Simulation summary

According to HSE06, the LaSnSbO6(11-20) surface (P312, trigonal) (thickness t = 8.0 Å) has an ionisation energy of 7.92 eV. According to MS2, Cd2PbGeP4 (I-4, tetragonal) has a cell volume per atom of 24.8 Å³/atom.